DFT results

Ge3P4 (P-43m, cubic), (211) surface / DFT (r2SCAN) (remark: may be polar) / specific surface energy 0.74 J m⁻²
TiTa4B6 (Cmmm), (081) surface / DFT (r2SCAN) / specific surface energy 3.49 J m⁻²
Zr8O3N (P2/m, monoclinic), (221) surface / DFT (r2SCAN) / specific surface energy 2.02 J m⁻²
manganese iron silicide (MnFeSi2) (P21, monoclinic), (010) surface / DFT (r2SCAN) / specific surface energy 1.88 J m⁻²
Mn3FeGe2 (Ibam), (011) surface / DFT (r2SCAN) / specific surface energy 1.21 J m⁻²
Sm8Sb3O8 (C2/m), (201) surface / DFT (r2SCAN) / specific surface energy 0.91 J m⁻²
thulium lead carbide (Tm3PbC) (Pm-3m, cubic), (110) surface / DFT (r2SCAN) / specific surface energy 1.37 J m⁻²
scandium tungsten oxide (Sc2W3O12) (Pbcn, orthorhombic), (011) surface / DFT (r2SCAN) (remark: perhaps lowered by a distortion) / specific surface energy 0.55 J m⁻²
Mg3Ta2O8 (I41/a), (211) surface / DFT (r2SCAN) / specific surface energy 1.14 J m⁻²
iron aluminum silicide (Fe3Al2Si3) (P-1, triclinic), (011) surface, non-spin-polarized / DFT (r2SCAN) / specific surface energy 2.11 J m⁻²
radium niobium oxide (Ra5Nb2O10) (Cmc21, orthorhombic), (111) surface / DFT (r2SCAN) (remark: may be polar) / specific surface energy 0.72 J m⁻²
tungsten cobalt boride (W3CoB3) (Cmcm, orthorhombic), (131) surface, non-spin-polarized / DFT (r2SCAN) / specific surface energy 3.38 J m⁻²
LaNiIn4 intermetallic (Cmcm, orthorhombic), (010) surface, non-spin-polarized / r²SCAN+rVV10 / specific surface energy 1.08 J m⁻²
aluminum telluride (Al2Te5) (C2/m, monoclinic), (10-1) surface / r²SCAN+rVV10 / specific surface energy 0.20 J m⁻²
NbVC (P3m1), (0001) surface / DFT (r2SCAN) / specific surface energy 2.61 J m⁻²
Sr2AgIn3 intermetallic (P3m1, trigonal), (10-12) surface / DFT (r2SCAN) (remark: perhaps lowered by a distortion) / specific surface energy 0.54 J m⁻²